B3LYP-D4/C-PCM gives HF attack on a Si(OH)F2-OSiH3 cluster representing SiO2 with Si–O bond rupture in aqueous medium (no further explicit waters, etchant at 1 mol/L, associative path) (remark: this method missed its lab check) a Gibbs energy rise at 25 °C (between the two points that set ωB97M-V's barrier) of 104.4 kJ/mol.

B3LYP-D4/C-PCM predicts that the aqueous cleavage of the Si-H bond of SiF3-H by water (helped by NH3) (3 further explicit waters, etchant at 1 mol/L, associative path) (remark: this method missed its lab check) has a Gibbs energy rise at 25 °C (between the two points that set ωB97M-V's barrier) of 95.7 kJ/mol.

B3LYP-D4/C-PCM gives Si-N bond breaking by acid hydrolysis (H3O⁺, aqueous) in the SiF3-NHCH3 cluster model of SiCN (1 M etchant, 3 more waters treated explicitly, associative channel) (remark: this method missed its lab check; probably too high, as the hydronium must stay beside the bond; ωB97M-V's Si-N barriers are far below those from measured etch rates) a Gibbs energy rise at 25 °C (between the two points that set ωB97M-V's barrier) of 59.3 kJ/mol.

B3LYP-D4/C-PCM gives H3PO4 attack on a GeH2(OH)-SeGeH3 cluster representing GeSe with Ge–Se bond rupture in aqueous medium (1 M etchant, +3 explicit H2O, direct reaction, no adduct formed) (remark: this method missed its lab check; rough, as its top isn't a saddle) a Gibbs energy rise at 25 °C (between the two points that set ωB97M-V's barrier) of 85.7 kJ/mol.